DFT results

melt-quenched amorphous InGaZnO4 (quench rate 270 K/ps), O atom (bonded to 1 In, 2 Ga and 1 Zn; 2.78 Å from the defect) at interstitial H (charge +1; as a hydroxyl; nearest metals Ga at 2.4 Å, Ga at 2.6 Å, In at 2.7 Å, In at 2.8 Å and Ga at 2.9 Å) / HSE06 on r2SCAN geometries (remark: such values missed their lab check; a learned potential made the glass) / ¹⁷O NMR quadrupolar coupling parameter C_Q: 2.80 MHz
one added water molecule (whole or as two hydroxyls) in amorphous In-Zn oxide (In:Zn = 5:1), at a site beside a void where it rests at charge 0 as two hydroxyls, with O bonded to Zn at 2.01 Å, Zn at 2.06 Å, In at 2.16 Å, and O bonded to In at 2.25 Å, In at 2.27 Å, In at 2.28 Å / HISS (remark: a learned potential made the glass; not checked against measurements, and a related check on crystals missed; one site in one model; includes a lasting rearrangement of the glass) / energy of the dissociated state (two OH groups) relative to the molecular state: -0.70 eV